When the insertion channel of the gas-phase SiHCl + BCl3 reaction leading to BCl2SiHCl2 is calculated with ωB97X-D3(BJ), the B-Cl distance (reacting bond in the first reactant) is 1.74 Å, the B-Cl Mayer bond order (reacting bond in the first reactant) is 1.33 and the Hirshfeld charge on the B in the first reactant is 0.16 e.